Calculated properties

When the neutral V_Pt defect (site 1 of 4) in ScFe2Pt9 (No. 123) (supercell of 24 atoms) is calculated with r2SCAN (remark: not the ground state), the avg. 1NN radial relaxation around the defect (+ outward, − inward) is -0.011 angstrom and the max. displacement of host atoms is 0.024 angstrom.

We ran HSE06 on the CaMgAu2 (11-20) surface (No. 166) (7.0 Å slab) and found that its density of states within about 0.2 eV of the Fermi energy is 0.329 states/eV per atom.

When the Sb_Se defect (site 4 of 5) in HfPt3Se5Te3 (No. 156) (substitution level 1/15) is calculated with r2SCAN+D3(BJ), the a-axis lattice constant is 3.839 angstrom, the c-axis lattice parameter is 22.17 angstrom, the average nearest-neighbor distance at the 3-coordinate dopant site is 2.630 angstrom and the lattice volume change on a per-atom basis is 0.214 %.

We ran GFN1-xTB (tight binding) on AgCu2I2Br2 (No. 35) and found that its mean atomic volume is 31.4 Å^3/atom.